Mo(acac)3 adsorbed on Mo(110) precovered with 14.3 Zn per nm², 1.75 nm² cell, acac: acetylacetonate | RPBE//rev-vdW-DF2 (remark: the same calculation in rev-vdW-DF2 missed its lab check on clean surfaces; it binds differently on the clean surface) | ΔΔE_ads vs. clean surface (positive = weaker binding) 2.74 eV
rearranged form of bare monoclinic HfO2(001), then modified (O replaced by 2 Cl: 2.8 per nm²), recoil ejection of Hf from the surface, kick along the outward normal to the Hf atom, which has 4 Hf-O and 2 Hf-Cl bonds to the surface and lies 3.39 Å below the highest atom, 1.06 nm² cell at 0 K, one trajectory after a recoil of 15.22 eV | r2SCAN molecular dynamics (remark: may be off, as the trajectory didn't conserve energy well) | potential energy gained by the system at time 192.31 fs 10.28 eV | potential energy gained by the system at time 291.3 fs 10.23 eV | potential energy gained by the system at time 354.3 fs 11.28 eV | potential energy gained by the system at time 405.3 fs 11.23 eV | potential energy gained by the system at time 483.82 fs 10.24 eV | potential energy gained by the system at time 549.82 fs 10.38 eV
loss of one O atom from adsorbed CO2 to the Rh(111) surface, leaving CO* and O*, at an oxygen precoverage of 9.9 atoms per nm², 1.01 nm² cell | r2SCAN+rVV10//rev-vdW-DF2 (remark: the same calculation in rev-vdW-DF2 missed its lab check on clean surfaces' barriers; the layer rearranges into a higher form than its reference, and a lower one may exist; the search may have missed a lower arrangement of the layer; the slab's lower magnetic state isn't used) | E_a,rev (from separately adsorbed products) 1.36 eV
six-coordinate site of α-AlF3(01-12), ligand transfer F* + HCOOH → HCOO* + HF, which hands HCOO to a top Al atom (originally bonded to 6 F), 1.92 nm² cell | r2SCAN+rVV10 | change in zero-point energy on adsorption, before reaction 0.09 eV | zero-point energy correction to the reaction energy, from separated reactants to separated products -0.03 eV
monoclinic ZrO2 (space group P21/c), C on O's site next to Hf on Zr's site, charge -1, spin 1/2, on the O site with 4 Zr at a mean 2.21 Å, about C1 symmetry, nucleus: O with 4 Zr at 2.14 to 2.28 Å, 2.69 Å from the atom with the most spin | HSE (remark: this charge is never the stable one) | atomic p spin population ρ_p (PAW sphere) 0.018 electrons
monoclinic P21/c phase of Hf0.5Zr0.5O2 with 1.56% uncompensated vacancies on the O sublattice, clamped to the polar phase's (111) plane at 0% biaxial strain, in its own lowest orientation, one quasi-random Hf16Zr16O63 cell | GGA-PBEsol (remark: not checked against measurements; the monoclinic phase is strongly distorted) | energy relative to the polar orthorhombic Pca2_1 film 41.5 meV per formula unit
Zn_Al at the Σ3 (111)[1-10] STGB in CsCl-type IrAl, most stable site, one solute atom per 0.62 nm² | r²SCAN | distance from the Zn solute to the nearest Ir atom 2.78 Å | distance from the Zn solute to the nearest Al atom 3.11 Å | Bader charge of solute Zn 0.63 e | Voronoi volume of the Zn solute 17.5 Å³
diamond-cubic Ge, substitutional indium adjacent to substitutional arsenic, in its lowest form at each charge | DD-r2SCAN | Ω_rel at q = 0 12.0 Å³ | dE_f/dε for biaxial strain in the (001) plane, tension positive, q = 0 -72 meV/% | strain sensitivity of the defect formation energy under [110] uniaxial tensile stress, signed minimum over orientations (q = 0) -37 meV/% | rate of change of the formation energy with uniaxial-stress tensile strain along [110], q = 0, highest value over orientations -33 meV/%